DFT results

Within HSE06 with spin-orbit coupling where it matters, at 300 K, AgTlS (#62) is found to have a hole density-of-states effective mass (HSE06) of 1.46 m0.